Simulation summary

crystal	space group	case	method	electronic density of states near the Fermi level (within about 0.2 eV) [states/eV per atom]	⟨v_F⟩ [10⁵ m/s]
TaSSe	R3m, No. 160	using the ReSSe cell parameters	optB88-vdW	0.842	2.472